DFT results

r2SCAN run on amorphous InGaZnO4 of low density (5.24 g/cm³), O atom (bonded to 2 In, 1 Ga and 1 Zn at 1.89 to 2.21 Å), defect-free, quenched sample 1 (remark: such values missed their lab check; a learned potential made the glass) finished: C_Q(¹⁷O) = 2.17 MHz, quadrupolar asymmetry parameter ηQ = 0.89